Calculated properties

| Formula | System | Method | Remark | Shortest Al-O bond distance [Å] | Longest Al–O bond length [Å] | r(Al_surf–O_ads) [Å] |
|---|---|---|---|---|---|---|
| amorphous Al2O3 with 7.2 OH groups/nm² | surface Al atom (bonded to 5 O, and to O of the adsorbate; 1.9 Å below the adsorbate-free surface's top heavy atom) beside intact adsorbed acetylacetone (enol), adsorption density 0.90 nm⁻² | r2SCAN+rVV10 | one small patch, and a learned potential made the glass; the surface is metastable, as it has a lower form | 1.83 | 2.14 | 1.96 |